Simulation summary

HSE06 hybrid DFT predicts that the F_{O}–F_{O} pair in HfO2 (Pca2_1) (charge -1, spin 1/2, on the O site with 3 Hf at a mean 2.10 Å and the O site with 4 Hf at a mean 2.18 Å, about C1 symmetry, nucleus: Hf with 6 O at 2.13 to 2.23 Å and 1 F at 2.30 Å, 3.31 Å from the atom with the most spin) (remark: hardly checked against measurements for such a metal; this charge is never the stable one; the electron may be partly the host's own; the orbital term is left out, and may be large; the isotropic part lacks core polarization) has a hafnium-177 hyperfine interaction tensor eigenvalue closest to zero of -24.4 MHz, a ¹⁷⁷Hf A-tensor eigenvalue of intermediate magnitude of -29.4 MHz and a ¹⁷⁷Hf principal hyperfine coupling constant (largest in magnitude) of -33.4 MHz.